First-principles data

With r2SCAN+U, we obtain for perovskite Mn<sub>2</sub>FeSbO<sub>6</sub> a modulus of rigidity (G) of 86 GPa and a Young's modulus of 223 GPa.
Calculations on CaBi3O6 in C2/c with G0W0 from r2SCAN yield a calculated G0W0 band gap of 2.22 eV.
Calculations on triclinic Ca<sub>7</sub>Cd(O<sub>2</sub>)<sub>8</sub> in P1 with r2SCAN0 yield a ΔE<sub>f</sub> of -1.9 eV per atom.
With r²SCAN, we obtain for the (001) facet of tetragonal KLaTe<sub>4</sub> in P4/nbm a surface energy per unit area of 0.3 J/m2.
With r²SCAN, we obtain for the (11-21) facet of hexagonal ZrCoGa in P-62m a non-dissociative H<sub>2</sub> adsorption energy with the r2SCAN functional of -0.30 eV.
Calculations on orthorhombic cobaltous chromate (CoCrO<sub>4</sub>) in Cmcm with r2SCAN+U yield a magnetization M of 0.0 μ_B/atom.
With r²SCAN, we obtain for a neutral N vacancy in Hf3BN2 in Immm (N-rich) a formation energy of 3.7 eV.
With r²SCAN, we obtain for tetragonal Mg<sub>16</sub>Co<sub>15</sub>PtGe<sub>16</sub> in I-42m a bulk modulus K of 87 GPa.
With RPA, on RPBE's structures, we obtain for the (010) facet of orthorhombic Sc<sub>2</sub>Ni<sub>2</sub>Pb in Cmmm (sites: 1) a ΔE_H* (RPA) of -0.88 eV.
With r²SCAN, we obtain for triclinic Ir<sub>7</sub>TcN<sub>16</sub> in P1 a mean atomic volume of 9 Å³ per atom.
With r²SCAN, we obtain for orthorhombic MgHf<sub>23</sub>N<sub>12</sub> in Pmm2 a magnetization M of 0.0 μ_B/atom.
With r²SCAN, we obtain for tetragonal Ag<sub>2</sub>BeSnSe<sub>4</sub> in I-4 an electronic dielectric permittivity ε<sub>el</sub> (r2SCAN meta-GGA) of 8.25.
Calculations on monoclinic Ba<sub>2</sub>GeTe<sub>2</sub>S<sub>2</sub> in P2<sub>1</sub>/m with r2SCAN+rVV10 yield a crystal density of 4.97 g/cm³, a decomposition energy ΔE<sub>d</sub> (compound minus competing phases) of -23 meV/atom and an E<sub>coh</sub> of 4.34 eV per atom.
Calculations on orthorhombic La<sub>2</sub>Pd<sub>3</sub>Ag<sub>4</sub> in Cmcm (spin-paired calculation) with r²SCAN yield a calculated band-gap energy of 0.0 eV.
With r²SCAN, we obtain for the (10-10) surface of wurtzite CdSe in P63mc an electron affinity at the semilocal level of 4.91 eV and a VBM depth below vacuum (semi-local functional) of 6.01 eV. Measurements on CdSe (P63mc) find an ionisation energy of 6.65 eV. Measurements on CdSe (hexagonal, P63mc) find an electron affinity of 4.95 eV.
Calculations on tetragonal Ag<sub>4</sub>VO<sub>4</sub> in I-4 with r²SCAN yield a calculated band-gap energy of 0.0 eV.